crystal, symmetry, case, functional, monochromatic cell efficiency η at 450 nm [%], Voc under 450 nm laser irradiation [V], Jsc/Pin (450 nm laser) [mA/W], "FF (laser, λ = 450 nm) [%]"
monoclinic Mg₂SnGeP₄, No. 7, "light: 450, lifetime: 1, gap: HSE06, bands: semilocal", "a photovoltaic cell's simulation (drift-diffusion, with HSE06's gap and AMSET on r2SCAN's bands)", 50.9, 1.63, 357, 88